TlSbTeO6 in P312, +1% biaxial strain in the (0001) plane by DFT (PBEsol) => lowest optical phonon at the zone centre (negative if imaginary) 46.01 cm⁻¹, mean electronic relative permittivity 4.018, long-wavelength refractive index (mean over directions) 2.004, birefringence (extraordinary less ordinary index) -0.076
C2 Nb1 Sc1 in R-3m by PET-OMat-S (machine-learned potential) => lowest optical phonon at the zone centre (negative if imaginary) 182.6 cm⁻¹